Calculated properties

With r2SCAN+rVV10, we obtain for a film of Pt(111) on lithium niobate-structured LiNbO<sub>3</sub>(11−20) an equilibrium interfacial distance d<sub>0</sub> of 1.97 angstrom. With r2SCAN+rVV10 with HSE06 band edges, we obtain for a cubic Al(111)/orthorhombic Si<sub>2</sub>N<sub>2</sub>O(100) stack (remark: this method failed a lab check: a barrier's change between two metals on one substrate) an electron injection barrier of 3.39 eV and a hole injection barrier of 3.26 eV.